First-principles data

formula & system & method & result \\
\hline
Mo(CO)₆ on the dehydroxylated, siloxane-bridged α-quartz SiO₂(0001) surface & coverage 0.70 per nm², intact & r2SCAN+rVV10 & net QTAIM charge of the adsorbate 0.00 e; E$_{vac}$(after adsorption) − E$_{vac}$(before adsorption) 0.08 eV \\
gas-phase abstraction Pt(MeCp)(CH3)3 + Cl → Pt(cyclo[C(CH2)CHCHCHCH])(CH3)3 + HCl & - & ωB97X-D3(BJ) & C–H bond distance (reacting bond, first reactant) 1.10 Å; Mayer bond order of the first reactant's reacting carbon–hydrogen bond 0.95; Pt Hirshfeld charge (first reactant) 0.49 e; Hirshfeld partial charge on C at the reaction center of the first reactant -0.11 e \\